First-principles data

[r²SCAN shifted to the HSE06 gap] AuOF (space group R-3): absorption threshold for vertical transitions at α = 1 μm⁻¹ = 3.36 eV, computed blueshift of the absorption onset from the bandgap = 0.13 eV, absorption threshold for vertical transitions at α = 10 μm⁻¹ = 4.05 eV, α at 589 nm (direct transitions only) = 0.00 per μm, ideal solar conversion efficiency of a 0.5 micron thick PV cell without phonon-assisted absorption = 1.8 %
[r²SCAN shifted to the HSE06 gap] Na3Mg2SbO6 (space group C2/m): absorption threshold for vertical transitions at α = 1 μm⁻¹ = 5.29 eV, computed blueshift of the absorption onset from the bandgap = 0.15 eV, absorption threshold for vertical transitions at α = 10 μm⁻¹ = 5.65 eV, α at 589 nm (direct transitions only) = 0.00 per μm, ideal solar conversion efficiency of a 0.5 micron thick PV cell without phonon-assisted absorption = 0.0 %
[r²SCAN+rVV10 shifted to the HSE06 gap] NaMn(SCN)3·3H2O (space group #147): absorption threshold for vertical transitions at α = 1 μm⁻¹ = 4.38 eV, computed blueshift of the absorption onset from the bandgap = 0.00 eV, absorption threshold for vertical transitions at α = 10 μm⁻¹ = 4.40 eV, α at 589 nm (direct transitions only) = 0.00 per μm, ideal solar conversion efficiency of a 0.5 micron thick PV cell without phonon-assisted absorption = 0.0 %
[r²SCAN+rVV10 shifted to the HSE06 gap] Cl6 Li1 Na2 Sb1 (space group #146): absorption threshold for vertical transitions at α = 1 μm⁻¹ = 4.41 eV, computed blueshift of the absorption onset from the bandgap = 0.12 eV, absorption threshold for vertical transitions at α = 10 μm⁻¹ = 4.43 eV, α at 589 nm (direct transitions only) = 0.00 per μm, ideal solar conversion efficiency of a 0.5 micron thick PV cell without phonon-assisted absorption = 0.0 %
[r²SCAN+rVV10 shifted to the HSE06 gap] C8H8Cl2N4Zn (space group #68): absorption threshold for vertical transitions at α = 1 μm⁻¹ = 3.78 eV, computed blueshift of the absorption onset from the bandgap = 0.19 eV, absorption threshold for vertical transitions at α = 10 μm⁻¹ = 5.12 eV, α at 589 nm (direct transitions only) = 0.00 per μm, ideal solar conversion efficiency of a 0.5 micron thick PV cell without phonon-assisted absorption = 0.3 %
[r²SCAN+U shifted to the HSE06 gap] F2 Na2 O5 U2 (space group #139): absorption threshold for vertical transitions at α = 1 μm⁻¹ = 4.00 eV, computed blueshift of the absorption onset from the bandgap = 0.15 eV, absorption threshold for vertical transitions at α = 10 μm⁻¹ = 5.08 eV, α at 589 nm (direct transitions only) = 0.00 per μm, ideal solar conversion efficiency of a 0.5 micron thick PV cell without phonon-assisted absorption = 0.1 %
[r²SCAN shifted to the HSE06 gap] B1 N2 Nd1 (space group #167) (remark: 4f levels left out): absorption threshold for vertical transitions at α = 1 μm⁻¹ = 3.41 eV, computed blueshift of the absorption onset from the bandgap = 0.21 eV, absorption threshold for vertical transitions at α = 10 μm⁻¹ = 4.20 eV, α at 589 nm (direct transitions only) = 0.00 per μm, ideal solar conversion efficiency of a 0.5 micron thick PV cell without phonon-assisted absorption = 1.7 %
[r²SCAN+U shifted to the HSE06 gap] Cl4 I2 K2 U1 (space group #12): absorption threshold for vertical transitions at α = 1 μm⁻¹ = 3.38 eV, computed blueshift of the absorption onset from the bandgap = 0.55 eV, absorption threshold for vertical transitions at α = 10 μm⁻¹ = 5.23 eV, α at 589 nm (direct transitions only) = 0.00 per μm, ideal solar conversion efficiency of a 0.5 micron thick PV cell without phonon-assisted absorption = 1.5 %
[r²SCAN shifted to the HSE06 gap] BaHfSi3O9 (space group P-6c2): absorption threshold for vertical transitions at α = 1 μm⁻¹ = 7.44 eV, computed blueshift of the absorption onset from the bandgap = 0.96 eV, absorption threshold for vertical transitions at α = 10 μm⁻¹ = 7.76 eV, α at 589 nm (direct transitions only) = 0.00 per μm, ideal solar conversion efficiency of a 0.5 micron thick PV cell without phonon-assisted absorption = 0.0 %
[r²SCAN+rVV10 shifted to the HSE06 gap] AlS (space group C2/m): absorption threshold for vertical transitions at α = 1 μm⁻¹ = 3.82 eV, computed blueshift of the absorption onset from the bandgap = 1.21 eV, absorption threshold for vertical transitions at α = 10 μm⁻¹ = 4.02 eV, α at 589 nm (direct transitions only) = 0.00 per μm, ideal solar conversion efficiency of a 0.5 micron thick PV cell without phonon-assisted absorption = 0.3 %
[r²SCAN+U+rVV10 shifted to the HSE06 gap] CoTa2F12 (space group P-1): absorption threshold for vertical transitions at α = 1 μm⁻¹ = 5.69 eV, computed blueshift of the absorption onset from the bandgap = 0.61 eV, absorption threshold for vertical transitions at α = 10 μm⁻¹ = 7.04 eV, α at 589 nm (direct transitions only) = 0.00 per μm, ideal solar conversion efficiency of a 0.5 micron thick PV cell without phonon-assisted absorption = 0.0 %
[r²SCAN shifted to the HSE06 gap + spin-orbit coupling] C1 F2 O3 Pb2 (space group #60): absorption threshold for vertical transitions at α = 1 μm⁻¹ = 4.74 eV, computed blueshift of the absorption onset from the bandgap = 0.21 eV, absorption threshold for vertical transitions at α = 10 μm⁻¹ = 5.05 eV, α at 589 nm (direct transitions only) = 0.00 per μm, ideal solar conversion efficiency of a 0.5 micron thick PV cell without phonon-assisted absorption = 0.0 %